formula; space group; method; V/N [Å3/atom]
Ni2H; R-3m; DFT-r2SCAN; 8